We ran r²SCAN+rVV10 on t-ZrO2 (101) on top of orthorhombic AlInN2 (010) [wurtzite (10-10)] and found that its W_sep is 1.48 J/m^2, its shortest interfacial contact distance is 2.13 Å and its interface dipole is 0.69 eV.